Compound, Symmetry, Case, Theory, Result, measured
zirconium tin silicide (Zr5Sn3Si), P63/mcm, "aluminum atom occupying a silicon lattice site, 1 in 4", r2SCAN+D3(BJ), mean density of states in a window of roughly ±0.4 eV centred on EF 0.566 states/eV per atom, -
chalcopyrite CuAlSe2, I-42d, "Te substituting for Cu, 1 in 8", vdW-DF-cx, calculated largest spacing between adjacent energy levels near the Fermi level 0.495 eV; calculated energy gap between occupied and unoccupied states 0.000 eV, "undoped CuAlSe2 (I-42d): band gap 2.72 eV (298 K, direct)"